Simulation summary

According to DFT (r2SCAN), the (001) surface of TaW3B4 (space group Pmm2) (remark: on the first side of (001), N next to W, H to B and W) has a barrier to splitting adsorbed NH3 in r2SCAN of 1.49 eV, a barrier to splitting gaseous NH3 in r2SCAN of 0.26 eV, an energy of NH3's fragments side by side in r2SCAN of 0.02 eV and a transition-state energy for splitting NH3 in r2SCAN of 0.26 eV.